Calculated properties

In5GaAs2Sb4 [C2], +1.5% biaxial strain in the (001) plane by GGA-PBEsol → elastic strain energy 3.425 meV/atom, average in-plane stress (σ_xx + σ_yy)/2 (tensile > 0) 1.157 GPa